| compound | symmetry | system | functional | third- to second-order force ratio F3/F2 in percent at classical thermal displacements | 100 × τ_4ph⁻¹/τ_total⁻¹ for heat-carrying modes | percentage of lattice thermal conductivity from wave-like tunnelling |
|---|---|---|---|---|---|---|
| TeSe | P1 | at 600 K | r²SCAN+rVV10 | 29 | 12 | 13 |
| K2Li3FeO4 | #14 | at 300 kelvin | r²SCAN+U | 22 | 11 | 25 |